Q: What does PBEsol on HSE06 geometries give for the S–vacancy complex (S_{Si}–V_{Si}) in Si-I (charge -1, spin 1/2, about Cs symmetry, nucleus: Si with 4 Si at 2.36 to 2.38 Å, 6.24 Å from the atom with the most spin, mean of 2 alike) (remark: not a gapped ground state in this method; sensitive to the k-mesh)?
A: The atomic spin population (Voronoi partitioning) is 0.009 electrons.